Computed values

* L12 Fe3Ga [Pm-3m], dilute Mn solute: DFT-r2SCAN (remark: it replaces Fe) heat of solution at saturation 0.19 eV, change of volume 1.7 Å³ per solute atom, solute moment 3.0 μB
* tricobalt boride [Pnma], single copper impurity atom: DFT-r2SCAN (remark: it replaces Co) heat of solution at saturation 0.41 eV, change of volume 1.2 Å³ per solute atom
* NbTiN$_2$ [P4/mmm], single copper impurity atom: DFT-r2SCAN (remark: it replaces Nb) heat of solution at saturation 0.78 eV, change of volume -1.8 Å³ per solute atom
* In$_5$Ru$_4$La$_9$ [I4/mmm], single copper impurity atom: DFT-r2SCAN (remark: it replaces Ru) heat of solution at saturation 0.22 eV, change of volume -3.8 Å³ per solute atom